* an N dangling bond (backed by two Si) with O in place of the N near the interface of Si3N4 on the polar faces of Al0.25Ga0.75N, 1.8 Å into the amorphous Si3N4 from interface 2, the N face, (000-1), of Al0.25Ga0.75N against Si3N4: r2SCAN (remark: one site in one model; not checked against measurements) passivation energy with atoms taken from or released to O2 and N2 molecules, EF at mid-gap of Al0.25Ga0.75N (negative exothermic) -4.15 eV
* O-for-N substitution at an N dangling-bond site back-bonded to two Si, near the Si2N2O/Si(001) interface, 3.2 Å into the a-Si2N2O from interface 2: r2SCAN (remark: one site in one model; not checked against measurements) ΔE of passivation with O2 and N2 molecular references at EF = E_midgap(Si), negative = exothermic -4.41 eV